Relaxed structures from a DFT study of the etch step (*O)3Si(OH) + HF(g) + NH3(g) → (*O)3SiF + H2O(g) + NH3(g) (HF replacing OH, with NH3 as the proton's relay) on amorphous SiO2 with 2.1 OSiMe3 and 2.1 OH per nm²

They can include metastable forms, forms that only their symmetry keeps from distorting, and reference structures, such as a clean host or a free molecule. Many lattices were held, and may come from another functional. Learned potentials proposed many of the starting structures, and made any amorphous part.

A slab (9 C, 1 F, 40 H, 1 N, 60 O and 32 Si atoms), relaxed in r2SCAN+rVV10 with the first 34 atoms held:
143
Lattice="12.0481 0 0 -0.1842 12.0409 0 0 0 27.5" pbc="T T F"
H 6.495 8.504 6
H 1.397 2.37 6.221
H 5.891 4.253 6.189
H 11.44 11.547 6.235
O 0.269 11.591 6.618
O 0.771 2.226 6.933
O 8.161 3.645 7.092
H 10.633 4.226 7.212
Si 6.606 3.958 7.436
Si 6.571 8.685 7.449
Si 0.771 0.764 7.654
O 7.192 10.182 7.743
H 2.94 4.14 7.884
Si 9.444 3.98 8.027
O 5.941 2.668 8.148
O 7.549 7.546 8.092
O 5.076 8.57 8.086
O 2.237 0.405 8.21
O 6.488 5.182 8.481
O 9.145 0.083 8.704
O 11.695 0.874 8.784
O 9.067 5.368 8.81
O 3.884 10.753 8.875
O 9.703 2.679 8.951
Si 7.654 6.183 8.968
Si 7.948 10.878 9
Si 3.326 0.06 9.347
Si 10.2 1.178 9.301
Si 4.285 9.267 9.312
O 8.806 9.659 9.647
O 2.968 8.441 9.835
O 6.863 11.426 10.101
O 5.329 9.28 10.562
O 2.308 11.819 10.685
Si 3.011 4.293 9.331
O 3.006 5.89 9.452
O 4.474 1.163 9.664
Si 5.366 2.517 9.671
O 4.383 3.748 9.991
O 1.806 3.591 10.163
O 7.326 6.426 10.537
Si 2.851 7.016 10.568
O 6.531 2.626 10.814
O 10.331 1.084 10.909
Si 9.204 9.476 11.212
O 1.409 6.788 11.276
O 10.692 10.006 11.475
O 11.736 3.244 11.569
O 4.143 7.015 11.566
Si 1.304 3.309 11.682
O 9.007 7.967 11.726
Si 7.097 11.48 11.698
O 9.046 3.162 11.787
Si 10.454 2.34 11.94
Si 4.962 8.391 11.903
Si 7.603 2.442 12.023
Si 7.665 7.082 11.971
Si 2.014 0.287 12.143
O 7.912 0.857 12.094
O 8.186 10.369 12.098
O 1.978 1.921 12.23
O 0.326 11.82 12.377
O 6.408 7.996 12.497
O 1.689 4.578 12.651
Si 1.162 6.125 12.744
O 5.827 11.248 12.67
O 3.947 9.231 12.837
Si 11.409 10.606 12.793
O 7.947 6.041 13.164
O 11.695 6.167 13.325
O 2.767 11.614 13.269
O 10.716 1.819 13.441
O 0.237 9.367 13.352
O 7.134 2.81 13.534
O 1.948 7.184 13.715
O 10.301 11.236 13.823
Si 3.362 10.257 13.942
Si 5.948 11.242 14.315
Si 1.149 8.469 14.353
H 8.029 10.401 14.395
Si 10.273 0.688 14.505
Si 8.252 6.385 14.744
O 6.177 0.721 14.799
O 9.723 7.081 14.816
O 7.156 10.26 14.787
O 8.727 1.02 14.87
Si 7.328 1.843 14.852
Si 11.238 6.554 14.865
H 7.088 8.308 14.945
O 2.283 9.492 14.886
O 4.588 10.625 14.925
O 7.16 7.427 15.348
O 0.116 7.81 15.406
O 8.355 5.076 15.648
H 7.727 4.34 15.718
O 11.164 0.736 15.833
O 11.48 5.293 15.808
O 7.097 2.765 16.147
H 10.452 9.647 16.145
H 4.046 1.961 16.218
H 5.004 4.967 16.375
H 0.563 2.617 16.596
H 9.022 10.531 16.742
H 1.247 10.885 16.718
H 1.919 3.743 16.755
H 5.182 9.494 16.928
C 10.067 10.278 16.95
H 6.602 8.714 17.104
H 4.865 0.758 17.228
C 4.549 1.802 17.176
C 0.982 3.414 17.216
Si 11.055 11.833 17.215
C 5.451 4.72 17.344
Si 5.997 2.94 17.416
Si 11.843 4.835 17.359
H 6.284 5.41 17.507
N 6.01 9.435 17.514
H 6.64 10.798 17.523
C 0.807 11.485 17.519
F 7.014 11.738 17.494
H 1.564 0.374 17.59
H 9.752 3.56 17.653
H 1.544 6.545 17.756
H 10.074 9.677 17.867
H 3.816 1.983 17.97
H 4.696 4.913 18.115
H 1.226 2.991 18.196
C 10.255 4.364 18.198
H 9.57 5.218 18.22
C 0.606 6.262 18.243
H -0.036 7.148 18.26
H 9.444 0.987 18.394
H 5.717 9.112 18.43
H 0.942 10.936 18.457
C 10.49 0.755 18.613
H 11.023 1.69 18.799
H 7.167 1.528 19.048
C 6.881 2.582 19.005
H 7.78 3.194 19.116
H 10.423 4.031 19.227
H 0.833 5.991 19.279
H 10.512 0.165 19.535
H 6.224 2.794 19.856

A slab (9 C, 1 F, 40 H, 1 N, 60 O and 32 Si atoms), relaxed in r2SCAN+rVV10 with the first 34 atoms held:
143
Lattice="12.0481 0 0 -0.1842 12.0409 0 0 0 27.5" pbc="T T F"
H 6.495 8.504 6
H 1.397 2.37 6.221
H 5.891 4.253 6.189
H 11.44 11.547 6.235
O 0.269 11.591 6.618
O 0.771 2.226 6.933
O 8.161 3.645 7.092
H 10.633 4.226 7.212
Si 6.606 3.958 7.436
Si 6.571 8.685 7.449
Si 0.771 0.764 7.654
O 7.192 10.182 7.743
H 2.94 4.14 7.884
Si 9.444 3.98 8.027
O 5.941 2.668 8.148
O 7.549 7.546 8.092
O 5.076 8.57 8.086
O 2.237 0.405 8.21
O 6.488 5.182 8.481
O 9.145 0.083 8.704
O 11.695 0.874 8.784
O 9.067 5.368 8.81
O 3.884 10.753 8.875
O 9.703 2.679 8.951
Si 7.654 6.183 8.968
Si 7.948 10.878 9
Si 3.326 0.06 9.347
Si 10.2 1.178 9.301
Si 4.285 9.267 9.312
O 8.806 9.659 9.647
O 2.968 8.441 9.835
O 6.863 11.426 10.101
O 5.329 9.28 10.562
O 2.308 11.819 10.685
Si 3.007 4.296 9.325
O 2.997 5.893 9.437
O 4.469 1.168 9.662
Si 5.36 2.522 9.665
O 4.377 3.753 9.986
O 1.802 3.594 10.155
O 7.343 6.423 10.543
Si 2.859 7.014 10.561
O 6.537 2.658 10.784
O 10.339 1.07 10.907
Si 9.224 9.485 11.201
O 1.418 6.783 11.275
O 4.162 7.002 11.544
O 10.718 9.996 11.466
O 11.745 3.237 11.564
O 9.064 3.159 11.742
Si 1.311 3.304 11.675
O 9.008 7.983 11.738
Si 7.039 11.471 11.735
Si 10.462 2.332 11.928
Si 4.962 8.392 11.892
Si 7.613 2.453 11.979
Si 7.666 7.093 11.971
Si 2.03 0.292 12.144
O 7.873 0.868 12.074
O 8.219 10.399 12.071
O 1.994 1.925 12.225
O 0.345 11.819 12.375
O 6.406 7.997 12.491
O 1.696 4.571 12.648
Si 1.174 6.117 12.739
O 3.897 9.21 12.784
Si 11.429 10.604 12.785
O 5.891 11.155 12.804
O 7.944 6.073 13.193
O 11.707 6.163 13.328
O 0.252 9.357 13.345
O 2.786 11.63 13.271
O 10.713 1.817 13.433
O 7.177 2.885 13.485
O 1.966 7.166 13.715
H 7.795 10.074 13.684
O 10.337 11.236 13.821
Si 3.405 10.266 13.897
Si 1.176 8.467 14.337
Si 10.264 0.679 14.49
O 7.397 10.148 14.572
Si 6.085 11.176 14.615
O 6.179 0.766 14.658
Si 7.326 1.864 14.758
Si 8.246 6.461 14.755
O 9.741 7.093 14.829
O 8.728 1.043 14.862
Si 11.255 6.558 14.862
O 2.319 9.482 14.86
O 4.602 10.54 14.916
H 7.366 8.553 14.98
O 7.231 7.62 15.306
O 0.151 7.799 15.404
H 7.694 4.381 15.677
O 11.144 0.752 15.835
O 8.176 5.222 15.753
O 11.452 5.284 15.805
H 4.022 2.4 15.983
O 7.101 2.793 16.069
H 10.422 9.636 16.151
H 6.06 8.132 16.402
F 6.345 11.146 16.383
H 4.511 8.809 16.532
H 1.272 10.894 16.479
H 4.555 0.9 16.744
H 0.679 2.669 16.654
H 9.027 10.556 16.716
C 4.437 1.975 16.902
H 1.91 3.921 16.861
H 5.836 9.756 16.872
H 5.339 5.1 17.001
N 5.437 8.773 16.957
C 10.064 10.289 16.95
Si 11.115 11.81 17.171
C 0.992 3.505 17.288
Si 6.051 2.764 17.374
Si 11.713 4.803 17.366
C 0.875 11.413 17.355
H 1.643 0.288 17.491
H 9.731 3.327 17.452
H 3.703 2.13 17.7
C 5.787 4.551 17.837
H 5.379 8.465 17.922
H 10.059 9.703 17.877
H 1.175 6.678 17.98
C 10.116 4.153 18.058
H 9.358 4.94 18.055
H 6.73 5.041 18.094
H 1.045 10.772 18.226
H 1.236 3.108 18.279
H 11.544 7.082 18.332
H 7.108 0.808 18.413
C 0.234 6.274 18.364
H 9.668 0.994 18.578
C 10.718 0.703 18.671
C 6.87 1.822 18.749
H 5.109 4.622 18.694
H 11.306 1.608 18.836
H 7.795 2.308 19.073
H 10.245 3.794 19.084
H 0.384 5.999 19.413
H 10.812 0.073 19.562
H 6.208 1.742 19.618

A slab (9 C, 1 F, 40 H, 1 N, 60 O and 32 Si atoms), relaxed in r2SCAN+rVV10 with the first 34 atoms held:
143
Lattice="12.0481 0 0 -0.1842 12.0409 0 0 0 27.5" pbc="T T F"
H 6.495 8.504 6
H 1.397 2.37 6.221
H 5.891 4.253 6.189
H 11.44 11.547 6.235
O 0.269 11.591 6.618
O 0.771 2.226 6.933
O 8.161 3.645 7.092
H 10.633 4.226 7.212
Si 6.606 3.958 7.436
Si 6.571 8.685 7.449
Si 0.771 0.764 7.654
O 7.192 10.182 7.743
H 2.94 4.14 7.884
Si 9.444 3.98 8.027
O 5.941 2.668 8.148
O 7.549 7.546 8.092
O 5.076 8.57 8.086
O 2.237 0.405 8.21
O 6.488 5.182 8.481
O 9.145 0.083 8.704
O 11.695 0.874 8.784
O 9.067 5.368 8.81
O 3.884 10.753 8.875
O 9.703 2.679 8.951
Si 7.654 6.183 8.968
Si 7.948 10.878 9
Si 3.326 0.06 9.347
Si 10.2 1.178 9.301
Si 4.285 9.267 9.312
O 8.806 9.659 9.647
O 2.968 8.441 9.835
O 6.863 11.426 10.101
O 5.329 9.28 10.562
O 2.308 11.819 10.685
Si 3.002 4.296 9.33
O 2.996 5.893 9.454
O 4.469 1.167 9.662
Si 5.36 2.52 9.663
O 4.37 3.747 9.988
O 1.79 3.61 10.168
O 7.345 6.427 10.543
Si 2.872 7.019 10.573
O 6.538 2.659 10.778
O 10.351 1.074 10.907
Si 9.226 9.49 11.198
O 1.446 6.805 11.318
O 10.723 10.01 11.438
O 11.743 3.245 11.605
O 4.176 7.01 11.555
Si 1.308 3.315 11.69
O 9.021 7.983 11.736
Si 7.021 11.45 11.745
O 9.058 3.147 11.754
Si 10.458 2.325 11.944
Si 4.98 8.404 11.897
Si 7.606 2.435 11.977
Si 7.684 7.089 11.972
Si 2.043 0.303 12.143
O 7.863 0.851 12.066
O 8.216 10.388 12.07
O 1.998 1.934 12.227
O 0.369 11.81 12.399
O 6.412 7.978 12.504
O 1.715 4.575 12.669
Si 1.207 6.125 12.772
O 3.909 9.189 12.817
Si 11.435 10.595 12.766
O 5.881 11.104 12.807
O 7.976 6.058 13.182
O 11.741 6.191 13.35
O 0.254 9.325 13.291
O 2.836 11.668 13.256
O 10.697 1.792 13.444
O 7.155 2.86 13.479
H 7.698 9.955 13.657
O 2.005 7.166 13.773
O 10.337 11.206 13.801
Si 3.424 10.302 13.888
Si 1.175 8.497 14.328
Si 10.238 0.637 14.483
O 6.136 0.735 14.619
O 7.358 10.038 14.565
Si 7.297 1.816 14.742
Si 8.296 6.417 14.749
Si 6.108 11.138 14.722
O 8.694 0.989 14.835
H 4.281 3.609 14.845
O 9.766 7.092 14.84
O 2.3 9.537 14.829
Si 11.287 6.584 14.885
H 4.016 7.378 15.033
O 4.599 10.499 14.954
H 7.378 8.497 15.093
H 5.328 4.993 15.152
O 7.242 7.529 15.326
O 0.159 7.849 15.411
C 4.699 4.238 15.638
H 7.841 4.283 15.613
H 5.661 7.527 15.555
O 8.273 5.148 15.712
N 4.638 7.772 15.745
H 4.559 8.808 15.712
O 11.101 0.695 15.835
O 11.528 5.322 15.829
O 7.093 2.75 16.057
H 3.858 4.741 16.13
H 10.35 9.637 16.192
F 6.41 11.166 16.359
H 4.336 1.181 16.59
H 0.37 2.539 16.625
H 1.832 3.526 16.635
H 4.359 7.426 16.658
H 8.899 10.498 16.722
H 1.108 10.806 16.822
Si 5.697 3.225 16.858
C 9.939 10.273 16.981
C 0.909 3.31 17.183
Si 10.934 11.822 17.232
C 4.736 1.75 17.434
Si 11.921 4.839 17.364
H 1.771 6.408 17.582
C 0.67 11.44 17.598
H 1.454 0.313 17.655
H 9.733 3.783 17.786
H 6.831 5.148 17.92
H 9.929 9.685 17.906
H 5.364 1.068 18.014
H 3.897 2.067 18.063
H 1.188 2.894 18.157
C 0.868 6.2 18.167
H 0.304 7.135 18.236
H 9.343 1.114 18.306
C 6.272 4.278 18.276
C 10.342 4.537 18.292
H 9.746 5.454 18.342
C 10.357 0.808 18.584
H 0.77 10.914 18.553
H 10.939 1.712 18.785
H 6.936 3.711 18.936
H 5.426 4.625 18.878
H 1.18 5.916 19.177
H 10.529 4.197 19.315
H 10.29 0.237 19.515

A slab (9 C, 1 F, 40 H, 1 N, 60 O and 32 Si atoms), relaxed in r2SCAN+rVV10 with the first 34 atoms held:
143
Lattice="12.0481 0 0 -0.1842 12.0409 0 0 0 27.5" pbc="T T F"
H 6.495 8.504 6
H 1.397 2.37 6.221
H 5.891 4.253 6.189
H 11.44 11.547 6.235
O 0.269 11.591 6.618
O 0.771 2.226 6.933
O 8.161 3.645 7.092
H 10.633 4.226 7.212
Si 6.606 3.958 7.436
Si 6.571 8.685 7.449
Si 0.771 0.764 7.654
O 7.192 10.182 7.743
H 2.94 4.14 7.884
Si 9.444 3.98 8.027
O 5.941 2.668 8.148
O 7.549 7.546 8.092
O 5.076 8.57 8.086
O 2.237 0.405 8.21
O 6.488 5.182 8.481
O 9.145 0.083 8.704
O 11.695 0.874 8.784
O 9.067 5.368 8.81
O 3.884 10.753 8.875
O 9.703 2.679 8.951
Si 7.654 6.183 8.968
Si 7.948 10.878 9
Si 3.326 0.06 9.347
Si 10.2 1.178 9.301
Si 4.285 9.267 9.312
O 8.806 9.659 9.647
O 2.968 8.441 9.835
O 6.863 11.426 10.101
O 5.329 9.28 10.562
O 2.308 11.819 10.685
Si 3.011 4.293 9.33
O 3.014 5.89 9.457
O 4.471 1.161 9.661
Si 5.362 2.515 9.662
O 4.378 3.743 9.991
O 1.798 3.597 10.156
O 7.301 6.468 10.514
Si 2.862 7.019 10.569
O 6.539 2.619 10.78
O 10.344 1.098 10.907
Si 9.183 9.473 11.22
O 1.422 6.793 11.284
O 10.665 10.023 11.482
O 11.735 3.271 11.576
O 4.143 7.025 11.578
Si 1.303 3.313 11.676
O 9.012 7.96 11.735
Si 7.108 11.492 11.704
O 9.039 3.169 11.762
Si 10.449 2.36 11.937
Si 4.988 8.386 11.915
Si 7.598 2.45 11.995
Si 7.678 7.059 11.965
Si 1.995 0.292 12.13
O 7.932 0.868 12.08
O 8.151 10.347 12.1
O 1.974 1.924 12.222
O 0.308 11.832 12.352
O 6.417 7.947 12.529
O 1.721 4.575 12.646
Si 1.189 6.116 12.743
O 5.836 11.309 12.702
Si 11.385 10.631 12.791
O 3.994 9.233 12.876
O 8.001 5.894 13.009
O 11.722 6.133 13.324
O 0.228 9.386 13.335
O 2.738 11.606 13.255
O 10.723 1.83 13.431
O 7.048 2.832 13.469
O 1.943 7.19 13.732
O 10.313 11.267 13.841
Si 3.355 10.27 13.941
Si 1.121 8.485 14.335
Si 5.88 11.39 14.334
Si 10.24 0.717 14.496
Si 8.517 5.695 14.54
O 9.188 4.209 14.591
Si 7.336 1.977 14.842
O 6.158 0.841 14.862
O 8.702 1.094 14.853
Si 11.273 6.502 14.863
O 9.695 6.804 14.855
O 2.267 9.494 14.881
F 7.104 10.523 14.858
O 4.542 10.728 14.932
H 4.256 3.331 14.951
H 5.086 4.888 15.132
H 9.946 4.116 15.182
O 0.067 7.821 15.378
O 7.331 5.877 15.591
H 3.685 7.08 15.638
C 4.583 4.085 15.675
O 11.108 0.8 15.847
O 11.63 5.256 15.823
H 7.124 6.796 15.945
H 6.879 8.921 16.022
H 3.678 4.49 16.142
O 7.123 2.845 16.167
H 10.482 9.691 16.218
N 3.99 7.501 16.511
H 5.667 8.052 16.518
O 6.656 8.168 16.581
H 3.329 8.236 16.737
H 8.997 10.535 16.664
H 1.185 11.026 16.78
Si 5.728 3.338 16.944
H 4.564 1.136 16.966
H 0.543 2.678 16.964
C 10.028 10.336 16.974
H 3.926 6.784 17.226
Si 10.973 11.918 17.237
H 1.864 3.797 17.308
H 9.593 3.628 17.506
Si 11.723 4.926 17.458
C 0.856 3.502 17.612
C 0.717 11.583 17.599
H 1.467 0.468 17.736
C 4.912 1.848 17.719
H 9.316 5.336 17.836
H 6.642 5.437 17.906
H 1.276 6.753 17.937
H 9.979 9.767 17.909
C 10.003 4.503 18.021
H 11.667 7.278 18.238
H 9.323 1.116 18.332
H 4.045 2.16 18.312
C 6.202 4.519 18.297
C 0.309 6.436 18.341
H 5.596 1.322 18.392
H 0.828 10.986 18.51
C 10.351 0.854 18.601
H 0.913 3.128 18.639
H 10.886 1.782 18.816
H 5.324 4.776 18.9
H 6.929 4.054 18.97
H 9.979 4.289 19.095
H 0.438 6.235 19.409
H 10.314 0.266 19.523

A slab (9 C, 1 F, 40 H, 1 N, 60 O and 32 Si atoms), relaxed in r2SCAN+rVV10 with the first 34 atoms held:
143
Lattice="12.0481 0 0 -0.1842 12.0409 0 0 0 27.5" pbc="T T F"
H 6.495 8.504 6
H 1.397 2.37 6.221
H 5.891 4.253 6.189
H 11.44 11.547 6.235
O 0.269 11.591 6.618
O 0.771 2.226 6.933
O 8.161 3.645 7.092
H 10.633 4.226 7.212
Si 6.606 3.958 7.436
Si 6.571 8.685 7.449
Si 0.771 0.764 7.654
O 7.192 10.182 7.743
H 2.94 4.14 7.884
Si 9.444 3.98 8.027
O 5.941 2.668 8.148
O 7.549 7.546 8.092
O 5.076 8.57 8.086
O 2.237 0.405 8.21
O 6.488 5.182 8.481
O 9.145 0.083 8.704
O 11.695 0.874 8.784
O 9.067 5.368 8.81
O 3.884 10.753 8.875
O 9.703 2.679 8.951
Si 7.654 6.183 8.968
Si 7.948 10.878 9
Si 3.326 0.06 9.347
Si 10.2 1.178 9.301
Si 4.285 9.267 9.312
O 8.806 9.659 9.647
O 2.968 8.441 9.835
O 6.863 11.426 10.101
O 5.329 9.28 10.562
O 2.308 11.819 10.685
Si 3.01 4.297 9.33
O 3.015 5.893 9.457
O 4.474 1.162 9.663
Si 5.363 2.517 9.666
O 4.377 3.744 9.992
O 1.796 3.603 10.157
O 7.326 6.412 10.541
Si 2.852 7.02 10.571
O 6.535 2.64 10.796
O 10.33 1.081 10.906
Si 9.213 9.466 11.208
O 1.407 6.79 11.273
O 10.711 9.973 11.461
O 11.733 3.248 11.569
O 4.135 7.029 11.58
Si 1.299 3.315 11.675
O 9.01 7.953 11.713
Si 7.116 11.466 11.71
O 9.053 3.163 11.781
Si 10.457 2.334 11.939
Si 4.962 8.403 11.909
Si 7.607 2.446 11.999
Si 7.662 7.082 11.969
Si 1.997 0.297 12.129
O 7.904 0.864 12.076
O 8.212 10.366 12.089
O 1.977 1.93 12.221
O 0.308 11.831 12.328
O 6.409 8.002 12.483
O 1.687 4.581 12.649
Si 1.162 6.129 12.739
O 5.88 11.223 12.732
Si 11.429 10.595 12.767
O 3.959 9.252 12.852
O 7.933 6.058 13.189
O 11.695 6.177 13.318
O 0.305 9.376 13.303
O 2.731 11.622 13.266
O 10.72 1.802 13.435
O 7.13 2.827 13.507
O 1.96 7.173 13.718
O 10.353 11.213 13.82
Si 3.35 10.283 13.94
Si 1.167 8.474 14.336
Si 5.944 11.282 14.375
Si 10.264 0.65 14.478
Si 8.213 6.501 14.748
O 6.148 0.782 14.841
O 8.715 0.998 14.815
Si 7.347 1.859 14.814
O 9.723 7.091 14.811
Si 11.236 6.575 14.856
H 7.292 8.585 14.91
O 2.3 9.484 14.901
O 7.167 10.392 14.937
O 4.537 10.705 14.939
O 7.195 7.668 15.241
H 1.954 3.708 15.294
O 0.117 7.831 15.379
H 7.811 4.389 15.646
O 11.114 0.739 15.835
H 0.733 2.541 15.831
H 4.483 4.053 15.763
O 8.073 5.309 15.8
O 11.459 5.327 15.827
H 7.223 10.451 15.947
O 7.242 2.795 16.117
C 1.404 3.339 16.166
H 5.487 5.321 16.483
H 5.801 8.041 16.507
H 9.718 10.007 16.498
C 4.959 4.385 16.691
H 2.3 6.377 16.739
H 4.499 9.064 16.658
H 11.446 9.77 16.768
H 2.133 2.897 16.854
H 4.572 1.216 16.985
Si 0.455 4.721 16.964
N 5.306 8.679 17.143
C 10.55 10.254 17.165
Si 10.943 0.05 17.347
Si 6.135 3.101 17.348
H 4.161 4.591 17.411
H 6.115 9.591 17.378
F 6.931 10.443 17.434
C 1.614 6.071 17.535
H 1.337 0.084 17.714
C 5.243 1.533 17.788
H 8.54 0.222 17.863
H 9.289 1.826 17.854
H 1.061 6.955 17.865
H 5.938 0.709 17.984
H 4.995 8.17 17.963
H 10.744 3.389 18.073
H 10.326 9.801 18.136
C 9.433 0.785 18.151
C 0.464 0.443 18.268
H 0.585 1.518 18.425
C 11.447 4.165 18.388
H 7.749 4.601 18.44
H 2.215 5.713 18.378
H 4.642 1.69 18.69
C 7.116 3.774 18.772
H 10.861 5.005 18.774
H 9.505 0.75 19.243
H 7.755 3.01 19.221
H -0.005 3.764 19.213
H 0.282 11.999 19.249
H 6.447 4.149 19.554

A slab (9 C, 1 F, 40 H, 1 N, 60 O and 32 Si atoms), relaxed in r2SCAN+rVV10 with the first 34 atoms held:
143
Lattice="12.0481 0 0 -0.1842 12.0409 0 0 0 27.5" pbc="T T F"
H 6.495 8.504 6
H 1.397 2.37 6.221
H 5.891 4.253 6.189
H 11.44 11.547 6.235
O 0.269 11.591 6.618
O 0.771 2.226 6.933
O 8.161 3.645 7.092
H 10.633 4.226 7.212
Si 6.606 3.958 7.436
Si 6.571 8.685 7.449
Si 0.771 0.764 7.654
O 7.192 10.182 7.743
H 2.94 4.14 7.884
Si 9.444 3.98 8.027
O 5.941 2.668 8.148
O 7.549 7.546 8.092
O 5.076 8.57 8.086
O 2.237 0.405 8.21
O 6.488 5.182 8.481
O 9.145 0.083 8.704
O 11.695 0.874 8.784
O 9.067 5.368 8.81
O 3.884 10.753 8.875
O 9.703 2.679 8.951
Si 7.654 6.183 8.968
Si 7.948 10.878 9
Si 3.326 0.06 9.347
Si 10.2 1.178 9.301
Si 4.285 9.267 9.312
O 8.806 9.659 9.647
O 2.968 8.441 9.835
O 6.863 11.426 10.101
O 5.329 9.28 10.562
O 2.308 11.819 10.685
Si 3.011 4.294 9.329
O 3.017 5.891 9.45
O 4.473 1.162 9.662
Si 5.363 2.516 9.666
O 4.379 3.745 9.991
O 1.8 3.596 10.156
O 7.322 6.415 10.538
Si 2.85 7.017 10.566
O 6.533 2.629 10.799
O 10.327 1.08 10.908
Si 9.211 9.471 11.211
O 1.402 6.782 11.26
O 10.702 9.988 11.488
O 11.732 3.242 11.562
O 4.134 7.023 11.574
Si 1.298 3.309 11.674
O 9.012 7.955 11.706
Si 7.112 11.466 11.709
O 9.046 3.164 11.773
Si 10.451 2.338 11.938
Si 4.962 8.397 11.903
Si 7.604 2.444 12.003
Si 7.663 7.086 11.963
Si 1.998 0.29 12.133
O 7.9 0.86 12.098
O 8.203 10.364 12.089
O 1.976 1.924 12.223
O 0.311 11.826 12.35
O 6.409 8.001 12.482
O 1.684 4.577 12.643
Si 1.156 6.123 12.729
O 5.864 11.218 12.715
O 3.958 9.243 12.845
Si 11.407 10.612 12.802
O 7.937 6.061 13.177
O 11.689 6.169 13.311
O 2.734 11.611 13.268
O 10.702 1.825 13.441
O 0.252 9.384 13.371
O 7.127 2.835 13.508
O 1.95 7.18 13.694
O 10.334 11.255 13.847
Si 3.355 10.269 13.937
Si 1.156 8.46 14.348
Si 5.948 11.27 14.355
Si 10.263 0.695 14.515
Si 8.226 6.493 14.735
O 6.165 0.764 14.829
Si 7.327 1.88 14.826
Si 11.226 6.555 14.847
O 9.725 7.117 14.801
O 8.726 1.066 14.89
H 7.276 8.552 14.906
O 2.305 9.463 14.891
O 7.184 10.382 14.895
O 4.547 10.689 14.934
O 7.191 7.639 15.25
O 0.138 7.777 15.403
H 7.663 4.436 15.689
O 8.174 5.26 15.744
O 11.406 5.275 15.782
O 11.147 0.795 15.851
H 7.315 10.524 15.882
O 7.101 2.831 16.109
H 10.658 9.733 16.104
H 4.04 2.413 16.221
H 1.52 11.2 16.335
H 0.765 2.752 16.607
H 5.981 8.14 16.64
H 1.938 4.053 16.848
H 4.675 9.156 16.752
H 4.609 0.933 16.997
C 10.471 10.253 17.046
C 4.507 2.014 17.126
H 5.368 5.145 17.121
N 5.498 8.816 17.245
H 9.389 10.378 17.161
C 1.138 11.716 17.219
Si 11.335 11.892 17.175
H 1.813 0.65 17.276
C 1.037 3.587 17.26
Si 11.693 4.813 17.347
H 9.804 3.222 17.428
H 6.288 9.775 17.412
F 7.051 10.661 17.404
Si 6.141 2.822 17.49
C 5.885 4.615 17.928
H 1.022 6.795 17.935
H 10.809 9.594 17.854
H 3.818 2.192 17.959
C 10.13 4.079 18.026
H 9.33 4.823 17.996
H 6.834 5.126 18.108
H 5.212 8.359 18.104
H 1.444 11.135 18.096
H 1.293 3.18 18.244
C 0.132 6.311 18.346
H 11.378 7.057 18.358
H 7.26 0.876 18.498
C 10.937 0.715 18.715
H 9.861 0.907 18.681
C 7.045 1.901 18.821
H 5.272 4.694 18.832
H 11.449 1.666 18.875
H 7.986 2.392 19.083
H 10.259 3.744 19.06
H 0.343 6.032 19.383
H 11.13 0.078 19.585
H 6.433 1.84 19.727
